Simulation summary

Compound; Symmetry; Case; Functional; Density of states within about 0.2 eV of the Fermi level [states/eV per atom]
Hg4SnSe2Te3; #160; on the lattice of SnPb4Se2Te3; LDA; 0.261
Ti4IrZn3; P4/mmm; on the lattice of Sc4IrZn3; HSE06; 0.624
NiCoGeSi; #26; on the lattice of PdNiGeSi; PBEsol; 0.413
Pt4MoTa; #47; -; r2SCAN+SOC; 0.558